Computed values

## monoclinic HfO2, Te replacing O (TeO), net charge +1, electron spin 1/2, host O site with 3 bonds to Hf averaging 2.08 Å, symmetry close to C1
hybrid DFT (HSE06) results
remark: this charge is never the stable one
total spin population on the Hf atoms: 0.12 electrons
total spin population on the O atoms: 0.41 electrons
total spin population on the Te atoms: 0.47 electrons